trigonal divanadium nitride (V$_2$N) (P$\bar{3}$1m, #162), oxygen interstitial, O at its preferred site, with 6 V and 2 N in its coordination shell
functional: DFT-r2SCAN
vibrational energy ħω of O in the fixed host (lowest of three modes): 59 meV
vibrational energy ħω of O in the fixed host (middle of three modes): 59 meV
vibrational energy ħω of O in the fixed host (highest of three modes): 75 meV

tetragonal Nb$_4$N$_3$ (I4/mmm, #139), oxygen interstitial, other low-energy O position, CN = 6 (Nb), 2.07 Å to the nearest regular Nb lattice site
functional: DFT-r2SCAN
vibrational energy ħω of O in the fixed host (lowest of three modes): 35 meV
vibrational energy ħω of O in the fixed host (middle of three modes): 35 meV
vibrational energy ħω of O in the fixed host (highest of three modes): 41 meV

orthorhombic dimolybdenum carbide (Mo$_2$C) (Pbcn, #60), interstitial oxygen (O$_{i}$) diffusion, at the top of the highest barrier on the 3D diffusion pathway, 4 Mo and 3 C neighboring O
functional: DFT-r2SCAN
vibrational energy ħω of O in the fixed host (lower of two modes across the path): 77 meV
vibrational energy ħω of O in the fixed host (higher of two modes across the path): 88 meV